Simulation summary

CaGaN₃Si (Cc) by HSE06 => ΔEf -1.06 eV atom⁻¹
LaO₄Pa (I4₁/amd) by r2SCAN => ΔEf -3.95 eV atom⁻¹
CsRbSe (P4/nmm) by PBEsol => ΔEf -1.05 eV atom⁻¹
F₄GeSn (P2₁) by optB86b-vdW => ΔEf -2.28 eV atom⁻¹
Mn₃Si₂V₂ (Immm), NM calculation by r2SCAN => ΔEf -0.14 eV atom⁻¹
Cu₈HP₄ (Pm3̄m) by r2SCAN => ΔEf 0.07 eV atom⁻¹
GaInO₆Te (P312) by HSE06 => ΔEf -1.45 eV atom⁻¹
CsSe₄Y (P4/nbm) by r2SCAN+rVV10 => ΔEf -1.38 eV atom⁻¹